Calculated properties

amorphous Si3N4 with 4.3 NH2 and 4.3 NH per nm², etch step (*N)SiF3 + HF(g) → *NH + SiF4(g) (HF breaking the last Si-N back bond, with a neighbouring group of the surface as the proton's relay; once the site has reacted with 2 HF; the site also has a dative bond to *NH2), at the Si that starts bonded to F at 1.61, F at 1.61, F at 1.63, N at 1.73 and N at 2.15 Å, whose 1.73 Å bond breaks, 1.16 nm² cell by HSE06-D3(BJ)//r2SCAN+rVV10 with a ωB97M-V cluster correction (remark: r2SCAN+rVV10 missed its lab check on barriers; a barrierless path may exist; a lower path may exist; its edge-sharing tetrahedra may be unusually reactive; one patch of a glass that a learned potential made; one site of one small amorphous model; the saddle covers only part of the step; the surface is metastable, as it has a lower form) => reaction barrier measured from the adsorbed initial state 2.53 eV, TS energy relative to isolated reactants 1.69 eV, ΔE‡_rev (from an intermediate) 2.91 eV
low-cristobalite SiO2(101) with 4.9 single silanol groups per square nanometre, reaction O-Mn(C5H5)* + N2H4 → O-Mn(NHNH2)* + CpH (co-reactant's ligand exchange; following O-H* + MnCp2 → O-Mn(C5H5)* + CpH; the grafted Mn is bonded to one O and one OH of the surface), 1.63 nm² supercell by ωB97M-V//r2SCAN+rVV10 (remark: r2SCAN+rVV10 missed its lab check on barriers; the reference surface isn't in its lowest form) => activation energy with respect to the adsorbed reactant 1.36 eV, ETS relative to separated reactants 0.29 eV
Ge(111) with one H on each top Ge atom, etch step (*Ge)3GeI + I2(g) → (*Ge)2GeI2 + *GeI (I2 breaking the Ge-Ge back bond), 1.25 nm² supercell by rev-vdW-DF2//r2SCAN+rVV10 (remark: r2SCAN+rVV10 missed its lab check on barriers; a lower path may exist; other bonds change too) => reaction barrier with respect to the adsorbed reactant 1.75 eV, transition state energy with respect to the separated reactants 1.31 eV, overall barrier (largest rise from any state to a later one) 1.75 eV
slab of Si0.5Ge0.5(100) with OH and H bonded to the Si and Ge atoms of each dimer, respectively, on alternating sides of the row, etch step (*Ge)2(*GeH)Si(OH) + HBr(g) → (*Ge)(*GeH)SiBr(OH) + *GeH (HBr breaking the Si-Ge back bond), cleavage of the 2.39 Å bond of the Si initially coordinated by O at 1.66 Å and Ge at 2.39, 2.39 and 2.46 Å, cell area 1.22 nm² by rev-vdW-DF2//r2SCAN+rVV10 (remark: r2SCAN+rVV10 missed its lab check on barriers; one random arrangement of the alloy) => reaction barrier measured from the adsorbed initial state 0.71 eV, TS energy relative to isolated reactants 0.23 eV, reverse activation energy 0.43 eV, overall energy barrier (largest rise from any state to a later one) 0.71 eV
otherwise passivated Si(001)-(2×1):H surface, reaction Sb(CH3)3(g) → Sb(CH3)2* + CH3* (dissociative adsorption) at the two atoms of one dimer (bare Si and bare Si), cell area 2.36 nm² by rev-vdW-DF2//r2SCAN+rVV10 (remark: r2SCAN+rVV10 missed its lab check on barriers) => ΔE‡ relative to the adsorbed reactants 1.31 eV, TS energy relative to isolated reactants -0.06 eV, reverse activation energy 2.81 eV